Calculations on Sc3AsTe3 (space group P21/m) with r2SCAN yield a ρ$_{calc}$ of 5.19 g/cm³, an energy relative to competing phases of 52 meV/atom, an E$_{coh}$ of 4.54 eV/atom and a DOS at the Fermi level of 0.10 per eV per atom.